DFT results

r2SCAN+rVV10 run on (111)-oriented bixbyite In2O3 with a clean surface, reaction In(hfac)2* + Hhfac(g) → In(hfac)3* + H* (on O) at a top In atom (originally bonded to 5 O), simulation cell with a 1.78 nm² cross-section parallel to the surface (remark: not checked against measurements; a state may be metastable; crowded by its periodic images) finished: reaction energy of the ligand's uptake = -1.44 eV
transition-state theory on rev-vdW-DF2//r2SCAN+rVV10 run on Ru (0001), bare, tricarbonyl(2,3-dimethylbutadiene)ruthenium adsorbed on a full inhibitor layer of (dimethylamino)trimethylsilane (bound by SiMe3(NMe2) → SiC5H14N* + ½ H2; 1.9 per nm²), 1.57 nm² supercell, gas pressure 10 Pa (remark: not checked against measurements; it binds more strongly between the inhibitors; with estimated vibrations) finished: log10 of the equilibrium fractional coverage by the intact molecule, ignoring reactions (250 °C) = -11.0
r²SCAN run on half-Heusler MgPtSb finished: lattice constant a = 6.292 Å; vs experiment: a = 6.263 Å (filled zincblende type)
r2SCAN+rVV10 run on OH-terminated amorphous HfO2 (6.7 OH/nm²), reaction O-H* + O-Hf(NEtMe)3* → (O)2Hf(NEtMe)2* + HNEtMe (later ligand exchange; following O-H* + Hf(NEtMe)4 → O-Hf(NEtMe)3* + HNEtMe; the grafted Hf is bonded to two O and one OH of the surface), cell cross-section 1.19 nm² parallel to the surface (remark: not checked against measurements; one patch of a glass that a learned potential made) finished: reaction energy (to the separated products, at the best site found) = 0.62 eV, reaction energy (to the adsorbed products, before desorption) = -0.16 eV
r²SCAN run on low-density amorphous InGaZnO4 (5.53 g/cm³), Ga atom (bonded to 4 O; 3.53 Å from the defect) at an O vacancy (charge +2; the missing O was bonded to 3 In and 1 Zn; nearest metals In at 2.2 Å, In at 2.4 Å, In at 2.8 Å, In at 3.3 Å and Zn at 3.5 Å) (remark: not checked against measurements; a learned potential made the glass; includes a lasting rearrangement of the glass; without the cell's charged background, about 0.2 eV higher per unit of positive charge; with the core hole its sign may differ) finished: initial-state Ga 1s binding-energy shift (relative to its element's mean in the defect-free film) = 0.23 eV, initial-state Ga 1s binding-energy shift (relative to the same atom without the defect) = -0.01 eV
r2SCAN-D4//PBE0-D3(BJ) run on gas-phase reaction HfEtCl3 → HfCl3 + Et (remark: not checked against measurements) finished: bond dissociation enthalpy at 298 K = 282.6 kJ/mol
r2SCAN+rVV10 run on antipolar orthorhombic (Pbca) Hf0.5Zr0.5O2 with Nb on 6.25% of the cation sites and N on 3.12% of the anion sites, stress-free, one quasi-random Hf15Zr15Nb2O62N2 cell finished: effective coordination number of Nb = 6.7, mean bond length of Nb = 2.068 Å, effective coordination number of Hf = 6.9, mean bond length of Hf = 2.135 Å, effective coordination number of Zr = 6.8, mean bond length of Zr = 2.150 Å
r2SCAN ΔSCF on r2SCAN+rVV10 geometries run on amorphous SiO2 with 4.1 OH per nm², O atom (in CH2O; bonded to C, and to Si of the surface) of reacted HCHO (inserted into a surface Si-O bond), coverage 0.69 per nm² (remark: its lab check passed, but had no case like this; one small patch, and a learned potential made the glass; the surface is metastable, as it has a lower form; other products may be lower) finished: core-level O 1s binding energy (from the vacuum level of the adsorbate-free surface, calibrated to one measured line) = 538.48 eV, core-level O 1s binding-energy shift (relative to the substrate's own line) = 0.27 eV, initial-state part of the O 1s shift (relative to the substrate's own line) = 0.23 eV, final-state (screening) part of the O 1s shift (relative to the substrate's own line) = 0.04 eV
r2SCAN+rVV10 run on Si(001)-(2×1), bare except at the reaction site, reaction Br* + H* → HBr(g) (recombinative desorption) at the two atoms of one dimer (Si-Br and Si-H), cell cross-section 2.36 nm² parallel to the surface (remark: not checked against measurements) finished: reaction energy (to the separated products) = 3.00 eV
r2SCAN+rVV10//rev-vdW-DF2 run on Al(CH3) adsorbed on Al-terminated RuAl(100) (remark: the same calculation in rev-vdW-DF2 missed its lab check) finished: formation energy (against Al(s), CH4(g) and H2(g)) = 1.31 eV
harmonic transition-state theory on RPBE//rev-vdW-DF2 run on SiClOH* → OH* + SiCl* on the Si-terminated (10-11) surface of hexagonal MoSi2 finished: log10 of the forward rate constant in s⁻¹ (200 °C) = 11.1, log10 of the forward rate constant in s⁻¹ (300 °C) = 11.5, log10 of the forward rate constant in s⁻¹ (400 °C) = 11.7, log10 of the backward rate constant in s⁻¹ (300 °C, per site at unit coverages) = 9.1
RPBE + Boltzmann transport with electron-phonon scattering run on tetragonal In (indium metal) (I4/mmm, tetragonal) (remark: the same calculation in r2SCAN missed its lab check on Hall coefficients for a constant mean free path; the functionals disagree on the Hall coefficient's sign) finished: ordinary weak-field Hall coefficient at 295 K (negative if electron-like) (field along a) = -0.229 ×10⁻¹⁰ m³/C, ordinary weak-field Hall coefficient at 295 K (negative if electron-like) (field along c) = 0.086 ×10⁻¹⁰ m³/C, ordinary weak-field Hall coefficient at 295 K (negative if electron-like) (averaged over directions) = -0.124 ×10⁻¹⁰ m³/C, phonon-limited Hall mobility at 295 K (from the means over directions) = 1.1 cm²/(V s)
RPBE on rescaled r2SCAN geometries run on cubic Pt (platinum) (Fm-3m, cubic), (111) cleavage with Cu replacing Pt atoms at the fracture plane, Γ_Cu = 3.72 nm⁻² (1 per 4 primitive 2D cells), cell charge q = 0, cleaved between atomic planes spaced by 2.27 Å (remark: not checked against measurements) finished: relaxed work of separation (both faces together) = 2.79 J/m²
ωB97M-V with measured sublimation enthalpies and rev-vdW-DF2's formation energy of the solid run on reaction Cu(acac)2(g) + 2 [AlI3]2(g) + 4 H2(g) → CuAl2(s) + 2 Al(acac)I2(g) + 8 HI(g), acac: acetylacetonate (remark: this method missed its lab check) finished: reaction enthalpy at 298 K = 3.61 eV
DFT-LDA run on w-Al0.67Sc0.33N:Ga with Ga at 50% of cation sites, stress-free, one Ga24Sc16Al8N48 SQS, homogeneous ferroelectric reversal along the path through the layered-hexagonal nonpolar reference (remark: not checked against measurements) finished: switching barrier = 155.6 meV per formula unit, energy of the reversed state relative to the start, with the dopants left in place = 0.7 meV per formula unit
PBEsol on r2SCAN+rVV10 geometries run on Dy-doped rutile TiO2 with 2 Dy replacing Ti and 1 O vacancy per 16 formula units, most stable configuration found, cell and ions fully relaxed, P1 symmetry, ideal rutile axes (a ≤ b) (remark: not checked against measurements; the rutile cell is partly reconstructed; the rutile cell can't hold a distortion that may lower it) finished: mean Born effective charge of Ti along a = 5.64 e, mean Born effective charge of Ti along b = 5.58 e, mean Born effective charge of Ti along c = 6.64 e, mean Born effective charge of Dy along a = 4.11 e, mean Born effective charge of Dy along b = 4.16 e, mean Born effective charge of Dy along c = 4.88 e